DFT results

Q: What does PET-MAD-S 1.6 (machine-learned potential) give for Ta substituting for In in Nb3In (Pm-3n) (1 in 8)?
A: The energy of substitution is 0.09 eV.

Q: What does TM give for indium on the aluminum site (5-fold site) in hexagonal Al₆Pt₄Ca (#187) (1/18 substitution) (remark: doubtful: it includes the strain energy of another functional's geometry)?
A: The energy of substitution is 0.95 eV.